Computed values

We ran LDA on a neutral Nb vacancy (V_Nb) in A15 Nb₃Ge (32 atoms/cell) (remark: doubtful: the average over energy may be far from the value at the Fermi level itself, and can even change the other way) and found that its DOS within ~0.4 eV of E_F is 0.918 states/eV per atom.

We ran PBEsol on a neutral O interstitial in InBAs2 (P3m1) (36-atom cell) and found that its DOS within ~0.4 eV of E_F is 0.177 states/eV per atom.

We ran vdW-DF-cx on PdSe₂ (Pa3̄, No. 205) and found that its DOS within ~0.4 eV of E_F is 0.567 states/eV per atom.

When NbAsP (C2/m, No. 12) is calculated with PBEsol, the DOS within ~0.4 eV of E_F is 0.173 states/eV per atom.

We ran PBE on a neutral Si vacancy (next to 2 Ni, 4 Pt and 2 Si) in Pt2Ni2GeSi3 (Pm) (32-atom cell) and found that its DOS within ~0.4 eV of E_F is 0.278 states/eV per atom.

We ran PBE on a sheet of Ta₂Se₃S and found that its DOS within ~0.4 eV of E_F is 0.602 states/eV per atom.

When a neutral Pd antisite on the Se site (Pd_Se) in PdSe (P3̄m1, No. 164) (36 atoms/cell) is calculated with PBE, the DOS within ~0.4 eV of E_F is 0.571 states/eV per atom.

When Hf₂ZrMoPb₂ (C2/m, No. 12) is calculated with PBEsol, the DOS within ~0.4 eV of E_F is 0.593 states/eV per atom.

When the (100) facet of bct Sn (I4/mmm, No. 139) (9.9 Å thick) is calculated with PBE, the DOS within ~0.4 eV of E_F is 0.562 states/eV per atom.

We ran WC on C14 ScFe₂ (P6₃/mmc, No. 194) and found that its DOS within ~0.4 eV of E_F is 0.882 states/eV per atom, its degree of spin polarisation around E_F is 5.31 % and its maximum local spin moment is 1.505 μ_B.

We ran r2SCAN on WAl5 (P6322) and found that its DOS within ~0.4 eV of E_F is 0.160 states/eV per atom.

When Sn₂GeC₃Si₄ (Cm, No. 8) is calculated with PBEsol, the DOS within ~0.4 eV of E_F is 0.200 states/eV per atom.

We ran PBE on a neutral Ta self-interstitial (Taᵢ) in TaAl (P4/mmm, No. 123) (32 atoms/cell) and found that its DOS within ~0.4 eV of E_F is 0.523 states/eV per atom.

We ran r2SCAN on a neutral Al vacancy (V_Al) (next to 8 Al, 2 Hf and 2 Nb) in HfNbAl₆ (C2/m, No. 12) (48 atoms/cell) and found that its DOS within ~0.4 eV of E_F is 0.316 states/eV per atom.

When HfTiNb₄Mn₂P₄ (Pm, No. 6) is calculated with PBE, the DOS within ~0.4 eV of E_F is 0.547 states/eV per atom, the degree of spin polarisation around E_F is 2.61 % and the maximum local spin moment is 2.291 μ_B.

When Si₃C (P3m1, No. 156) is calculated with GFN1-xTB (tight binding), the DOS within ~0.4 eV of E_F is 0.157 states/eV per atom.

When NbMoB₄ (Immm, No. 71) is calculated with PBE, the DOS within ~0.4 eV of E_F is 0.381 states/eV per atom.

We ran MS2 on Zr4As5P3 (Pm) and found that its DOS within ~0.4 eV of E_F is 0.166 states/eV per atom.

When LaPt₅ (P6/mmm, No. 191) is calculated with vdW-DF-cx, the DOS within ~0.4 eV of E_F is 0.685 states/eV per atom.

We ran r2SCAN on a neutral Au vacancy (V_Au) in Au₂InGa₂ (P6₃/mmc, No. 194) (30 atoms/cell) and found that its DOS within ~0.4 eV of E_F is 0.351 states/eV per atom.

When P substituting for C (next to 3 Nb and 1 Si) in NbSiC2 (P63mc) (1 in 16) is calculated with LDA, the DOS within ~0.4 eV of E_F is 0.401 states/eV per atom.

We ran SCAN on the neutral O interstitial (Oᵢ) in TaSe₂ (P6₃/mmc, No. 194) (24 atoms/cell) and found that its DOS within ~0.4 eV of E_F is 0.446 states/eV per atom.

We ran r2SCAN on an In dopant on a Si site (In_Si) (next to 4 Ge) in Si₄CGe₃ (R3m, No. 160) (dopant: In, 6.25%) and found that its DOS within ~0.4 eV of E_F is 0.106 states/eV per atom.

We ran BLYP on a Mn dopant on a Li site (Mn_Li) in LiPdAl₂ (Fm3̄m, No. 225) (1 out of 8) and found that its DOS within ~0.4 eV of E_F is 0.292 states/eV per atom.